Relaxed structures from a DFT study of an O vacancy near the interface of amorphous Y2O3 on amorphous SiO2

They can include metastable forms and reference structures, such as a clean host or a free molecule. Learned potentials proposed many of the starting structures, and made any amorphous part.

A periodic cell (O259Si70Y80, charge +2), relaxed in HSE06:
409
Lattice="11 11 0 -11 11 0 0 0 24.2653" pbc="T T T"
Y 1.193 11.943 0.005
Si 1.245 16.894 0.147
Si 1.22 5.896 0.166
Y -1.953 6.681 0.425
Y -1.938 17.682 0.373
O -0.622 2.266 0.523
O -0.237 5.275 0.523
Y -3.71 9.629 0.507
Y 7.277 9.637 0.485
O -0.621 13.28 0.537
O -0.215 16.28 0.505
Si -6.747 11.867 0.635
O 1.266 7.431 0.715
O -4.057 7.543 0.701
O 6.951 7.542 0.665
Si 4.247 11.871 0.65
O 1.292 18.431 0.689
O 2.373 5.17 1.042
O 8.699 11.246 1.021
O -2.299 11.255 1.037
O 2.397 16.171 1.03
Y -5.884 6.642 1.149
Y 5.122 6.66 1.137
O -5.368 11.216 1.111
O 5.63 11.227 1.121
O 5.511 15.537 1.232
O -5.489 15.555 1.206
O -1.853 19.557 1.431
O -1.857 8.564 1.467
O -7.164 8.35 1.692
O 3.828 8.346 1.701
O -7.741 12.575 1.734
O 3.253 12.581 1.75
O -3.073 14.039 1.686
O 7.917 14.032 1.696
O -10.243 11.09 1.899
O 0.752 11.087 1.915
Y -7.267 14.731 2.052
Y 3.736 14.73 2.089
Y -0.975 3.922 2.238
Y -0.95 14.943 2.221
O -2.389 5.793 2.324
O -2.383 16.783 2.271
O 6.869 9.629 2.647
O -4.13 9.644 2.67
Y -3.885 12.08 2.652
Y 7.128 12.064 2.671
Y 2.075 7.076 2.822
Y -0.875 9.983 2.793
Y 2.074 18.075 2.811
Y -0.869 20.972 2.762
Y -3.368 7.686 3.128
Y 7.666 7.68 3.073
O 5.528 13.644 3.131
O -5.471 13.67 3.091
Y -4.093 4.389 3.215
Y -4.084 15.4 3.182
O -5.12 6.408 3.286
O 5.898 6.427 3.271
Y -9.167 12.088 3.456
Y 1.832 12.083 3.468
O 0.437 2.863 3.559
O 3.311 5.174 3.642
Y -6.234 9.433 3.589
Y 4.799 9.428 3.62
O 0.441 13.862 3.554
O 3.305 16.19 3.653
O 0.731 19.639 3.723
O 0.53 5.78 3.826
O 0.745 8.639 3.765
O 0.526 16.768 3.803
O -2.159 11.512 3.99
O 8.874 11.486 3.973
O -2.238 3.78 4.356
O -1.977 8.734 4.448
O -7.709 10.756 4.39
O 3.299 10.755 4.41
O -2.251 14.806 4.372
O -1.984 19.703 4.426
O -7.629 7.93 4.466
O 3.381 7.921 4.469
O 6.056 11.338 4.515
O -4.977 11.371 4.483
O -8.092 13.546 4.887
O 2.912 13.533 4.912
Y 1.652 4.355 5.024
Y -0.556 7.221 4.982
Y 1.67 15.365 5.024
Y -0.53 18.216 4.99
Y -1.046 2.046 5.109
Y 4.583 6.165 5.117
Y -1.051 13.068 5.095
Y -5.974 13.18 5.15
Y 5.035 13.132 5.177
Y 4.575 17.202 5.164
O -4.715 8.342 5.25
O 6.203 8.378 5.284
Y -3.461 10.192 5.337
O -10.341 11.381 5.299
O 0.625 11.376 5.291
Y -9.043 9.378 5.416
Y 2.007 9.373 5.431
Y 7.597 10.163 5.367
O -5.004 15.286 5.387
O 5.983 15.262 5.417
O -1.803 6.199 6.408
O -1.753 17.218 6.437
Y -3.063 4.42 6.523
O 2.905 5.574 6.501
O 0.463 14.039 6.535
Y -3.041 15.494 6.495
O 2.956 16.459 6.519
O 0.478 3.038 6.556
O 8.33 13.181 6.645
O 0.711 18.922 6.636
O 0.583 8.011 6.701
Y -8.908 12.453 6.748
Y 2.045 12.482 6.757
O -2.535 13.253 6.774
O 4.255 12.425 7.225
O -6.704 12.533 7.17
O -6.797 8.168 7.432
O -4.366 10.507 7.41
Y -4.579 7.956 7.48
Y 6.111 8.123 7.496
O 3.952 8.408 7.46
O 6.83 10.337 7.485
O -8.814 10.392 7.514
O 1.985 10.437 7.528
O -4.383 16.998 7.941
O -4.299 5.852 7.984
Y 2.257 7.066 7.97
Y 2.351 18.015 7.966
Y -0.114 9.841 8.083
O -2.159 8.791 8.296
Y -1.088 6.665 8.388
Y -6.668 10.262 8.367
Y -3.401 12.195 8.396
Y 7.712 12.156 8.398
Y -1.026 17.753 8.412
Y 0.097 20.951 8.375
O -1.898 19.909 8.484
O -1.921 4.494 8.648
Y 3.968 10.383 8.6
Y -0.159 14.253 8.591
O -1.962 15.524 8.631
Y -0.089 3.241 8.655
O 0.813 16.292 8.714
O 0.837 5.411 8.753
Y 4.33 13.9 8.786
Y -6.748 13.862 8.853
O -1.066 1.149 8.984
O 2.082 2.187 8.953
O 2.113 13.273 8.956
O -0.977 11.94 9.061
O 0.651 19.086 9.195
O 0.489 8.28 9.291
O -4.535 13.925 9.332
O 6.516 13.888 9.302
O -5.078 8.747 9.509
O 5.649 8.807 9.663
Y -3.774 15.989 9.747
Y -3.746 4.915 9.859
O -6.429 12.052 9.918
O 4.587 12.124 9.986
Y 7.788 9.12 10.229
O -2.381 6.866 10.323
O 2.797 7.147 10.321
Y -3.163 9.071 10.301
O -7.757 9.669 10.303
O 2.775 17.908 10.292
O 2.497 10.269 10.387
O -10.298 10.573 10.418
O -2.471 17.896 10.358
O -3.313 11.255 10.479
O 7.734 11.262 10.494
O 3.608 4.203 10.597
Y 1.649 5.266 10.712
O 3.566 14.959 10.703
Y 1.605 16.158 10.663
Y -8.474 11.741 10.838
O 0.185 3.544 10.932
O 0.076 14.366 10.934
O -5.571 5.917 10.976
Y 2.647 12.273 11.034
Y -6.422 8.024 11.098
Y 9.897 11.706 11.132
Y 1.353 19.545 11.128
O 5.589 5.842 11.183
Y 1.368 8.615 11.213
Y -1.337 11.915 11.182
Y 4.728 7.835 11.357
O -0.064 17.46 11.417
O 0 6.553 11.523
O -0.959 9.685 11.549
Y -4.96 12.518 11.53
Y 6.217 12.613 11.501
O -1.344 20.446 11.607
Si -1.586 6.461 11.688
Si 4.643 15.704 11.72
Si -1.643 17.399 11.674
Si 4.627 4.672 11.793
O -2.307 15.908 11.849
O -2.271 5.006 11.973
O -2.842 13.355 12.048
O 8.343 13.375 12.018
O 5.76 14.639 12.104
O 0.824 1.514 12.333
O -4.563 9.063 12.311
O -5.53 14.442 12.294
O 0.733 12.422 12.369
Si 0.481 3.065 12.458
O 6.45 8.993 12.462
Si 0.382 13.991 12.49
O -6.959 11.83 12.565
O 4.213 12.089 12.656
O -2.046 7.579 12.795
O -7.881 8.38 12.792
O 3.146 8.495 12.798
Si -2.27 3.642 12.917
O 3.672 5.518 12.905
Si -2.382 14.64 12.889
O 3.666 16.375 12.908
O 1.66 4.099 12.955
Si -1.349 9.033 12.996
O 1.59 14.989 12.955
O -2.029 18.306 12.976
Si -1.456 19.828 13.086
O -0.759 3.391 13.436
O -0.887 14.296 13.426
O -2.445 10.033 13.639
O 0.081 8.795 13.719
Si -4.084 9.747 13.691
O 0.075 19.704 13.658
Si 6.929 9.705 13.834
O -4.793 11.257 13.785
Si 2.351 16.167 13.828
Si 2.377 5.253 13.863
O 8.569 9.816 13.906
O 6.31 11.258 13.86
O 1.307 17.413 13.934
O 1.362 6.524 13.993
Si -6.453 11.438 14.023
Si 4.678 11.551 14.086
O -3.262 15.087 14.127
O -3.181 3.977 14.183
Si -7.495 8.569 14.334
Si 3.493 8.695 14.358
O -6.883 10.02 14.607
O 4.121 10.139 14.576
Si 0.868 7.851 14.81
Si 0.853 18.759 14.755
O -6.438 7.46 14.88
O 4.48 7.527 14.919
O -4.293 8.892 15.049
O -6.89 12.511 15.139
O -4.082 6.288 15.16
O 6.587 8.926 15.211
O -4.185 17.308 15.221
O 2.16 8.661 15.27
O 4.244 12.572 15.251
O 2.66 15.772 15.341
O 2.177 19.491 15.256
O 2.674 4.814 15.367
Si -3.63 4.783 15.496
Si -3.673 15.812 15.495
Si -4.994 7.536 15.615
Si 5.909 7.544 15.705
O 0.095 15.197 15.947
O 0.099 4.246 15.979
O -0.045 7.622 16.095
O -4.893 14.963 16.095
O 6.111 15.001 16.115
O -0.07 18.576 16.052
O 1.988 2.582 16.41
Si 1.653 4.144 16.438
O 2.019 13.572 16.433
Si 1.646 15.125 16.427
O -2.392 4.802 16.544
Si -7.651 12.745 16.547
O -2.399 15.806 16.5
Si 3.404 12.783 16.62
O -1.622 13.295 16.831
O -1.598 2.297 16.856
Si -1.152 3.845 16.935
Si -1.168 14.84 16.905
O -5.147 7.517 17.241
O 5.753 7.468 17.327
O -8.143 11.399 17.275
O 2.9 11.429 17.322
O -4.121 12.693 17.291
O 6.883 12.732 17.306
O -6.638 13.619 17.44
Si -5.089 14.011 17.369
Si 5.93 14.062 17.404
O 4.376 13.684 17.536
Si -0.411 7.924 17.645
Si -0.426 18.908 17.599
O -1.93 19.484 17.623
O -1.916 8.491 17.66
O 1.74 15.907 17.841
O 1.762 4.897 17.869
Si -2.606 12.562 17.891
Si 8.398 12.567 17.899
O -6.812 9.339 17.957
O 4.15 9.329 18.016
O -4.196 9.74 18.104
O 6.779 9.698 18.113
O -2.044 11.077 18.128
O 8.923 11.066 18.107
Si -5.399 8.692 18.339
O -0.29 6.553 18.437
Si 5.562 8.679 18.398
O 0.528 8.971 18.442
O -0.655 15.053 18.434
O -0.316 17.549 18.42
O 0.515 19.953 18.401
O -0.639 4.054 18.465
Si -2.653 9.644 18.512
Si 8.331 9.626 18.488
Si -7.559 10.633 18.558
Si 3.445 10.648 18.61
O -4.666 14.842 18.691
O 6.395 14.884 18.717
Si 0.455 5.183 18.816
Si 0.436 16.184 18.794
O -6.528 11.65 19.266
O 4.513 11.633 19.305
O -2.628 13.309 19.328
O 8.39 13.293 19.349
O -8.616 10.14 19.665
O 2.374 10.185 19.719
O -5.386 8.416 19.941
Si 1.096 9.23 19.943
Si -3.837 14.196 19.926
Si 7.202 14.207 19.95
Si 1.095 20.207 19.9
O 5.597 8.44 20.002
O -2.521 9.267 20.09
O 8.488 9.255 20.067
O 0.875 16.237 20.33
O 0.877 5.249 20.354
O 1.398 7.834 20.725
Si -6 12.114 20.713
Si 5.025 12.131 20.745
O -4.853 13.245 20.729
O 6.162 13.27 20.743
O 1.39 18.812 20.688
O 0.057 21.053 20.819
O -3.215 4.353 20.899
O 0.037 10.058 20.851
O -3.266 15.358 20.862
O 3.281 6.028 21.042
O 3.289 17.013 21.029
Si 1.707 6.315 21.244
Si 1.713 17.3 21.218
O -2.615 6.889 21.34
O -5.335 10.799 21.334
O -2.627 17.883 21.312
Si -5.536 9.188 21.392
Si 5.49 9.217 21.449
O 5.687 10.828 21.398
Si -2.711 8.493 21.476
Si 8.312 8.487 21.456
O -7.234 12.753 21.526
O 3.775 12.769 21.533
O -5.12 6.052 21.605
O 5.868 6.072 21.626
Si -3.568 5.644 21.796
Si -3.583 16.645 21.776
Si 4.379 5.768 22.201
O -6.832 8.831 22.168
O -4.112 8.856 22.228
O 6.934 8.878 22.24
Si 4.39 16.768 22.19
O 4.219 8.854 22.262
Si -0.325 10.025 22.433
Si -0.302 21.016 22.402
O -6.573 15.154 22.519
O 4.424 15.162 22.539
O -1.533 19.907 22.545
O -1.579 8.943 22.581
O 1.311 6.091 22.788
Si -7.333 13.741 22.803
Si 3.661 13.75 22.816
O 1.327 17.08 22.767
O 10.177 11.432 23.029
O -0.821 11.452 23.05
O -3.249 5.274 23.331
O 0.985 9.769 23.286
O -3.003 12.856 23.343
O 7.997 12.857 23.335
O -3.232 16.262 23.302
O 1.006 20.773 23.26
O 2.239 2.714 23.449
O 2.228 13.714 23.448
O 4.035 6.592 23.519
O 4.065 17.609 23.505
Y -8.128 8.717 23.895
Y 2.853 8.721 23.927
O -6.244 13.151 23.946
O 4.746 13.154 23.957
O -7.722 10.889 24.112
O 3.264 10.894 24.135
Y -4.204 14.412 24.1
Y 6.793 14.404 24.113
Si -1.762 12.33 24.173
Si 9.239 12.318 24.154
Y -9.803 11.938 24.254

A periodic cell (O259Si70Y80, charge +1, net moment 1 μB), relaxed in HSE06:
409
Lattice="11 11 0 -11 11 0 0 0 24.2653" pbc="T T T"
Y -9.807 11.945 0.001
Y 1.194 11.95 0.012
Si 1.223 5.891 0.162
Si 1.229 16.891 0.162
Y -1.96 6.689 0.42
Y -1.957 17.685 0.419
O -0.62 2.276 0.53
O -0.24 5.286 0.523
Y -3.717 9.642 0.502
Y 7.281 9.635 0.499
O -0.617 13.283 0.543
O -0.233 16.287 0.529
Si -6.749 11.882 0.635
Si 4.246 11.879 0.644
O 1.281 7.429 0.701
O 6.944 7.541 0.672
O -4.061 7.55 0.68
O 1.288 18.429 0.698
O 2.368 5.159 1.044
O -2.3 11.263 1.031
O 8.691 11.261 1.016
O 2.377 16.16 1.042
O -5.36 11.247 1.102
O 5.631 11.238 1.112
Y -5.884 6.66 1.153
Y 5.119 6.663 1.155
O -5.497 15.559 1.222
O 5.504 15.554 1.224
O -1.863 8.573 1.456
O -1.864 19.57 1.454
O -7.171 8.36 1.697
O 3.827 8.359 1.698
O -7.743 12.589 1.735
O 3.251 12.589 1.743
O -3.076 14.057 1.698
O 7.917 14.051 1.689
O -10.242 11.09 1.909
O 0.759 11.093 1.921
Y 3.734 3.74 2.091
Y 3.737 14.739 2.096
Y -0.969 3.94 2.249
O -2.394 5.809 2.32
Y -0.956 14.953 2.264
O -2.389 16.809 2.326
O 6.858 9.641 2.646
O -4.142 9.651 2.652
Y -3.88 12.089 2.659
Y 7.121 12.083 2.657
Y 2.068 7.074 2.82
Y -0.876 9.988 2.784
Y 2.066 18.07 2.823
Y -0.872 20.981 2.783
Y -3.369 7.704 3.128
Y 7.64 7.704 3.134
O -5.467 13.677 3.109
O 5.532 13.669 3.118
Y -4.091 4.412 3.208
Y -4.087 15.415 3.214
O -5.125 6.43 3.282
O 5.878 6.434 3.286
Y -9.166 12.093 3.464
Y 1.838 12.091 3.477
O 0.434 2.863 3.558
Y -6.229 9.437 3.612
Y 4.787 9.439 3.613
O 0.442 13.857 3.571
O 3.3 5.197 3.656
O 0.731 8.637 3.741
O 3.302 16.195 3.659
O 0.722 19.629 3.729
O 0.517 5.778 3.821
O 0.516 16.759 3.819
O -2.146 11.513 3.979
O 8.857 11.506 3.964
O -2.234 3.797 4.35
O -1.98 8.744 4.444
O -7.714 10.757 4.404
O 3.292 10.755 4.409
O -2.237 14.8 4.369
O -7.637 7.934 4.466
O 3.371 7.936 4.463
O -4.971 11.371 4.485
O 6.033 11.358 4.487
O -1.979 19.743 4.452
O 2.925 13.538 4.905
O -8.085 13.553 4.886
Y 1.648 4.361 5.032
Y -0.558 7.229 4.988
Y 1.669 15.355 5.042
Y -0.552 18.215 4.995
Y -1.057 2.054 5.107
Y -1.048 13.061 5.115
Y 4.56 6.204 5.162
O -4.719 8.365 5.242
Y -5.963 13.182 5.168
Y 5.054 13.175 5.181
Y 4.568 17.21 5.168
O 6.274 8.372 5.254
O -10.354 11.378 5.29
O 0.641 11.363 5.317
Y -9.052 9.377 5.42
Y 1.975 9.376 5.418
Y -3.446 10.211 5.354
Y 7.568 10.217 5.37
O -5.013 15.298 5.403
O 5.991 15.3 5.394
O -1.808 6.216 6.411
O -1.813 17.232 6.434
O 0.465 3.028 6.544
Y -3.066 4.441 6.524
O 2.891 5.548 6.501
Y -3.063 15.463 6.541
O 2.94 16.485 6.513
O 8.288 13.17 6.62
O 0.483 14.016 6.558
O 0.683 18.925 6.639
O 0.611 8.007 6.682
O -2.626 13.204 6.692
Y 2.088 12.445 6.778
Y -8.912 12.454 6.755
O -6.713 12.514 7.171
O 4.292 12.484 7.192
O -6.822 8.191 7.418
O 4.138 8.229 7.422
O 6.632 10.437 7.432
O -4.372 10.473 7.416
Y -4.617 7.983 7.479
Y 6.33 8.009 7.487
O -8.849 10.392 7.519
O 2.12 10.38 7.534
O -4.312 5.874 7.97
Y 2.301 7.072 7.982
O -4.331 16.894 7.98
Y 2.33 18.029 7.971
Y -0.041 9.883 8.156
O -2.098 8.837 8.337
Y 0.053 20.955 8.344
Y -1.067 6.689 8.39
Y -6.674 10.283 8.383
Y 4.307 10.315 8.398
Y -3.358 12.169 8.394
Y 7.668 12.169 8.398
Y -1.049 17.721 8.411
O -2.026 19.878 8.42
Y -0.108 3.244 8.635
O -1.937 4.493 8.628
Y -0.12 14.248 8.629
O -1.946 15.49 8.646
O 0.821 5.375 8.728
O 0.826 16.312 8.727
Y -6.72 13.873 8.843
Y 4.303 13.871 8.848
O -1.09 1.133 8.932
O 2.099 2.211 8.944
O -1.032 12.009 8.98
O 2.122 13.162 8.983
O 0.582 19.105 9.202
O 0.524 8.211 9.251
O -4.496 13.893 9.311
O 6.516 13.898 9.307
O -5.104 8.759 9.514
O 5.83 8.797 9.538
Y -3.755 4.932 9.841
Y -3.764 15.942 9.845
O -6.41 12.072 9.917
O 4.63 12.069 9.94
O -2.382 6.865 10.335
O 2.749 7.03 10.289
Y -3.163 9.072 10.307
Y 7.825 9.082 10.316
O -7.757 9.719 10.331
O 2.77 17.978 10.279
O 3.115 9.793 10.374
O -10.291 10.623 10.36
O -2.408 17.861 10.368
O -3.275 11.248 10.481
O 7.751 11.248 10.482
O 3.629 4.193 10.591
O 3.612 15.127 10.617
Y 1.638 5.204 10.685
Y 1.632 16.198 10.688
Y -8.455 11.782 10.84
O 0.157 3.442 10.927
Y 2.634 11.849 10.899
O 0.127 14.4 10.925
O -5.496 5.973 11.05
O 5.512 6.019 11.076
Y -6.423 8.051 11.123
Y 9.906 11.735 11.098
Y -1.21 11.817 11.127
Y 1.338 19.597 11.114
Y 4.576 8.071 11.159
Y 1.339 8.57 11.166
O -0.006 6.51 11.504
Y -4.881 12.583 11.49
Y 6.195 12.579 11.51
O -0.016 17.496 11.487
O -1.094 9.563 11.573
O -1.256 20.467 11.629
Si 4.669 4.786 11.718
Si -1.591 6.42 11.69
Si 4.667 15.749 11.717
Si -1.597 17.397 11.707
O -2.264 4.947 11.919
O -2.244 15.902 11.898
O -2.73 13.319 12.039
O 8.319 13.332 12.04
O -5.303 14.627 12.081
O 5.709 14.607 12.091
O -4.556 9.062 12.346
O 0.848 12.421 12.325
O 0.848 1.474 12.377
O 6.432 9.055 12.395
Si 0.479 3.021 12.468
Si 0.476 13.976 12.457
O -6.881 11.951 12.564
O 4.166 11.963 12.592
O -7.913 8.393 12.799
O 3.086 8.412 12.827
Si -2.276 3.615 12.903
O 1.651 4.075 12.929
O 3.707 5.449 12.927
O -2.045 7.453 12.876
Si -2.286 14.595 12.9
O 1.638 15.027 12.935
O 3.698 16.411 12.922
Si -1.392 8.934 13.043
O -2.038 18.341 12.967
Si -1.44 19.852 13.105
O -0.769 3.357 13.434
O -0.786 14.26 13.422
O 0.072 8.741 13.72
Si -4.085 9.737 13.733
O -2.441 9.94 13.745
O 0.061 19.712 13.727
Si 2.393 5.212 13.846
Si 6.906 9.71 13.795
O -4.758 11.264 13.817
Si 2.385 16.179 13.84
O 8.546 9.844 13.873
O 6.268 11.255 13.868
O 1.359 6.465 14.007
Si -6.413 11.481 14.014
Si 4.619 11.49 14.047
O 1.348 17.428 13.99
O -3.182 4.005 14.157
O -3.172 15.019 14.153
Si -7.514 8.602 14.334
Si 3.476 8.622 14.367
O -6.891 10.057 14.549
O 4.114 10.07 14.57
Si 0.864 7.8 14.807
Si 0.869 18.769 14.795
O -6.48 7.48 14.902
O 4.47 7.471 14.949
O -4.346 8.895 15.093
O -4.126 6.282 15.179
O 6.589 8.881 15.151
O -6.87 12.522 15.158
O 4.143 12.536 15.179
O -4.17 17.266 15.198
O 2.152 8.601 15.298
O 2.679 15.737 15.347
O 2.172 19.551 15.278
O 2.683 4.756 15.35
Si -3.639 4.781 15.481
Si -3.646 15.776 15.484
Si -5.034 7.531 15.638
Si 5.921 7.506 15.678
O 0.098 4.224 15.965
O 0.092 15.208 15.956
O -0.058 7.577 16.094
O -4.875 14.927 16.073
O 6.117 14.962 16.084
O -0.038 18.547 16.097
O 1.985 2.564 16.445
Si 1.651 4.127 16.429
Si 1.644 15.123 16.431
O -2.398 4.794 16.53
O 1.986 13.561 16.467
O -2.401 15.799 16.528
Si -7.642 12.743 16.561
Si 3.367 12.752 16.582
O -1.602 2.289 16.846
O -1.616 13.29 16.843
Si -1.156 3.837 16.92
Si -1.162 14.837 16.917
O -5.175 7.496 17.268
O 5.796 7.46 17.308
O -8.13 11.392 17.284
O 2.885 11.394 17.295
O -4.119 12.68 17.305
O 6.885 12.703 17.297
Si -5.08 14.004 17.366
Si 5.924 14.027 17.372
O -6.631 13.622 17.456
O 4.375 13.636 17.476
Si -0.423 7.906 17.637
O -1.925 8.482 17.649
Si -0.417 18.899 17.629
O -1.916 19.486 17.631
O 1.752 4.909 17.848
O 1.739 15.919 17.841
Si -2.602 12.556 17.899
Si 8.399 12.561 17.895
O -6.822 9.327 17.977
O 4.171 9.317 17.997
O -4.203 9.725 18.108
O 6.793 9.7 18.106
O -2.046 11.069 18.129
O 8.937 11.068 18.125
Si -5.408 8.682 18.357
Si 5.583 8.667 18.378
O 0.514 8.958 18.434
O -0.643 15.044 18.445
O 0.523 19.948 18.425
O -0.639 4.047 18.45
O -0.31 6.546 18.453
Si -2.657 9.634 18.505
Si 8.341 9.626 18.495
O -0.328 17.546 18.464
Si -7.559 10.628 18.572
Si 3.445 10.627 18.585
O -4.647 14.846 18.679
O 6.363 14.862 18.688
Si 0.451 5.179 18.806
Si 0.441 16.18 18.806
O -6.521 11.641 19.275
O 4.49 11.633 19.285
O -2.624 13.305 19.337
O 8.382 13.309 19.334
O -8.614 10.143 19.686
O 2.38 10.153 19.695
Si 1.09 9.218 19.931
Si -3.832 14.203 19.924
Si 7.179 14.208 19.927
Si 1.097 20.208 19.923
O -5.39 8.424 19.962
O 5.609 8.427 19.983
O -2.515 9.263 20.083
O 8.491 9.251 20.073
O 0.888 5.234 20.342
O 0.885 16.228 20.34
O 1.377 7.822 20.721
Si -5.998 12.121 20.718
Si 5.013 12.124 20.725
O -4.855 13.255 20.723
O 6.154 13.259 20.723
O 1.384 18.814 20.716
O 0.049 10.064 20.845
O 0.056 21.058 20.834
O -3.252 4.367 20.871
O -3.267 15.365 20.864
O 3.283 6.043 21.041
O 3.283 17.024 21.04
Si 1.704 6.306 21.238
Si 1.705 17.298 21.236
O -2.623 6.892 21.332
O -2.626 17.885 21.328
Si -5.528 9.199 21.411
Si 5.483 9.207 21.429
O -5.335 10.811 21.353
O 5.677 10.818 21.368
Si -2.702 8.496 21.472
Si 8.307 8.489 21.466
O -7.237 12.764 21.519
O 3.772 12.768 21.523
O -5.129 6.072 21.623
O 5.869 6.075 21.636
Si -3.579 5.65 21.789
Si -3.582 16.646 21.789
Si 4.375 5.779 22.206
O -6.813 8.837 22.204
O 4.204 8.847 22.232
O -4.096 8.873 22.231
O 6.922 8.878 22.236
Si 4.381 16.775 22.202
Si -0.316 10.031 22.427
Si -0.309 21.025 22.416
O -6.591 15.165 22.517
O 4.423 15.163 22.529
O -1.562 8.939 22.569
O -1.546 19.924 22.558
O 1.309 6.07 22.781
Si -7.345 13.751 22.799
Si 3.659 13.75 22.805
O 1.311 17.066 22.779
O 10.177 11.446 23.033
O -0.82 11.455 23.045
O -3.243 5.27 23.317
O 0.99 9.777 23.285
O -2.997 12.875 23.343
O 8.004 12.881 23.328
O -3.236 16.261 23.314
O 0.998 20.777 23.275
O 2.223 2.713 23.432
O 2.225 13.714 23.433
O 4.035 6.601 23.526
O 4.043 17.604 23.519
Y -8.136 8.724 23.915
Y 2.86 8.725 23.922
O -6.254 13.164 23.938
O 4.745 13.159 23.948
O -7.724 10.898 24.121
O 3.268 10.899 24.128
Y -4.208 14.415 24.121
Y 6.789 14.415 24.113
Si -1.758 12.339 24.171
Si 9.238 12.335 24.156
